{"compound": "a-InGaZnO (In:Ga:Zn = 4:2:3)", "system": "O atom (of a hydroxyl; neighbours Zn at 2.02 Å (which has 4 O), In at 2.21 Å (6 O), Zn at 2.26 Å (5 O); H at 0.970 Å; 0.97 Å from the defect) at interstitial H (charge +1; as a hydroxyl; nearest metals Zn at 2.5 Å, Zn at 2.7 Å, Zn at 2.8 Å, In at 2.9 Å and Ga at 3.6 Å)", "method": "r2SCAN with a full core hole", "remark": "such values missed their lab check; a learned potential made the glass", "shift of the onset of the O K-edge absorption (relative to the same atom without the defect) [eV]": 2.04, "shift of the centroid of the O K-edge absorption (relative to the same atom without the defect) [eV]": 0.75}
{"compound": "non-crystalline TiO₂ with 4.1 surface OH groups per square nanometer", "system": "reaction BuSH → SBu* + H* (by S-H scission; BuSH = butanethiol), surface cell area 1.46 nm²", "method": "ωB97M-V//r2SCAN+rVV10", "remark": "not checked against measurements; one patch of a glass that a learned potential made; the product is barely a minimum", "reaction energy (from the separated reactants to the adsorbed products) [eV]": -0.67}
{"compound": "F on O's site in amorphous Ga-Zn oxide (Ga:Zn = 1:5)", "method": "DD-PBE0", "remark": "a learned potential made the glass; not checked against measurements; some of its traps are shallow in r2SCAN, and may ionise in a larger cell", "standard deviation over sites of the transition level (+1/-1) [eV]": 0.26}
{"compound": "H-passivated Si(100)-2×1 with each dimer atom bonded to one H", "system": "reaction Si-H* + B2H6 → Si-B2H5* + H2, surface cell area 1.18 nm²", "method": "r2SCAN+rVV10", "remark": "not checked against measurements; other bonds change too", "reaction energy (from the separated reactants to the separated products) [eV]": -0.04}
{"compound": "a-InGaZnO₄", "system": "H atom (neighbours In at 1.72 Å (which has 4 O), In at 2.12 Å (3 O); nearest O at 2.83 and 3.07 Å) at an O vacancy holding one H (charge -1; as H on metal; the missing O was bonded to 2 In and 1 Zn; nearest metals In at 1.9 Å, Zn at 2.2 Å, In at 2.2 Å, Ga at 3.3 Å and Ga at 3.6 Å)", "method": "LAK on r2SCAN geometries", "remark": "such values missed their lab check, which had only other elements; a learned potential made the glass; it may ionize in a larger cell; metals trap two of the electrons, and in HSE06 such forms are almost never as stable as charge +1; includes a lasting rearrangement of the glass", "quadrupole coupling C_Q of ²H [MHz]": 0.082, "field-gradient asymmetry η": 0.06}
{"compound": "aqueous cleavage of the Zn-O bond of Zn(OH)(H2O)2-OGa(OH)2(H2O) (a cluster model of an oxide of In, Ga, Zn or Sn, such as IGZO or ITO) by acid hydrolysis with H3O⁺", "system": "hydrolytic pathway, 1 M etchant, 3 added explicit waters", "method": "PBE0-D3(BJ)/SMD//B3LYP-D4", "remark": "this method missed its lab check; includes the metal's uptake of water; the metal may hold too few waters; forms with a further bridge, which can be much lower, were left out", "Gibbs energy of the reactant complex relative to the separated reactants (25 °C) [kJ/mol]": -47.3, "Gibbs energy of the transition state relative to the separated reactants (Zn-O breaks, 25 °C) [kJ/mol]": -34.3, "Gibbs energy of the product complex relative to the separated reactants (25 °C) [kJ/mol]": -36.7}
{"compound": "V_O filled by one H in amorphous Sn-Zn-O, Sn:Zn = 1:2", "system": "q = -1, H–Zn = 1.76 Å, H–Sn = 1.79 Å, nearest O at 2.56 Å from H", "method": "DFT (r2SCAN)", "remark": "a learned potential made the glass; this method's wavenumbers just missed their lab check", "highest harmonic wavenumber of H [cm-1]": 1752, "Bader charge of H [e]": -0.46}
{"compound": "TiN (100), bare", "system": "bis(tert-butylimido)bis(dimethylamido)molybdenum adsorbed on a full inhibitor layer of acetylacetone (enol) (bound by Hacac → C5H7O2* + ½ H2; 3.4 per nm²), less one molecule per cell,, surface cell area 1.78 nm²", "method": "transition-state theory on optB88-vdW//r2SCAN+rVV10", "remark": "not checked against measurements; with estimated vibrations", "Arrhenius activation energy of molecular desorption (250 °C) [eV]": 0.89, "log10 of the rate constant of molecular desorption in s⁻¹ (150 °C)": 9.1, "log10 of the rate constant of molecular desorption in s⁻¹ (250 °C)": 11.2, "log10 of the rate constant of molecular desorption in s⁻¹ (350 °C)": 12.5}
{"compound": "bare W(110) slab", "system": "surface W atom (bonded to 10 W, and to N of the adsorbate; 0.1 Å above the adsorbate-free surface's top heavy atom) beside intact adsorbed SiMe3(NMe2), coverage 0.88 × 10¹⁴ cm⁻²", "method": "PBEsol ΔSCF on r2SCAN+rVV10 geometries", "remark": "its lab check passed, but had no case like this", "core-level W 4f7/2 binding energy (from the Fermi level, calibrated to one measured line) [eV]": 31.30, "core-level W 4f7/2 binding-energy shift (relative to the substrate's own line) [eV]": -0.09}
{"compound": "the gas-phase dissociative electron attachment e⁻ + Nb(O)Me2 → Nb(O)Me + CH3⁻", "method": "PBE0-D3(BJ)//ωB97X-D3(BJ)", "remark": "not checked against measurements", "thermochemical threshold energy at 0 K [eV]": 2.98}
{"compound": "CHC adsorbed on Ru(0001) already carrying 7.9 CO adsorbates per square nanometre", "system": "supercell area of 1.02 nm²", "method": "rev-vdW-DF2", "shortest bond from adsorbate C to surface Ru [Å]": 1.99, "C-C bond length within the adsorbate [Å]": 1.39, "C-H bond length within the adsorbate [Å]": 1.10}
{"compound": "transition state in the aqueous oxidation of the Ge-Si bond of GeH2(SiH3)-SiH3 (a cluster model of SiGe) by H2O2 with H3O⁺", "system": "3 further explicit waters, etchant at 1 mol/L, its parts already together, one-step oxidation; at this point: Ge-O forms, Si-O forms, Ge-Si breaks, O-O breaks and 2 H transfers", "method": "ωB97M-V/SMD//B3LYP-D4", "remark": "probably too high, as this functional overestimates saddles with a long O-O bond", "Ge-Si Wiberg bond order (bond to the leaving group)": 0.71, "intrinsic atomic orbital charge on the central Ge [e]": 0.10, "intrinsic atomic orbital charge on the leaving Si [e]": 0.60, "Ge-O Wiberg bond order (forming bond)": 0.17}